Computed values

With PBEsol, we obtain for CdCrO2 (P21/m) a density of 5.789 g/cm^3, an average distance from each atom to its closest neighbor of 1.987 Å and a ⟨d⟩ from the Cr site to its 4 NNs of 1.942 Å. With r2SCAN+D3(BJ), we obtain for Sn2SSe3 (P-3m1) (at 1.5 GPa) a computed smallest direct gap of 1.269 eV. With PET-OMAD-S (machine-learned potential), we obtain for In2BAs3 (P3m1) (+2% biaxial strain in the (0001) plane) a strain energy per atom of 6.275 meV/atom and a mean biaxial stress (tension positive) of 2.116 GPa. With PBE, we obtain for K6SbBi (P-6m2) a density of 2.587 g/cm^3, an average distance from each atom to its closest neighbor of 3.599 Å, an a of 6.179 Å, a c of 10.98 Å and a mean distance between the K site and its first-shell neighbors of 3.926 Å.